Calculated properties

With r2SCAN+rVV10 on r2SCAN geometries, we obtain for cleavage through a sheet of Sn on Cu sites in the (111) plane of Cu [Fm-3m] (18.09 Sn per nm² or 1 per primitive cell of the plane, neutral cell, cut between atomic planes 2.06 Å apart) (remark: the same calculation in r2SCAN missed its lab check) a change in relaxed ideal work of fracture per Sn atom (energy at the new surface minus that in the bulk, negative if embrittling) of -0.66 eV and a relaxed (W_sep − W_sep,pure)/W_sep,pure of -51.7 %.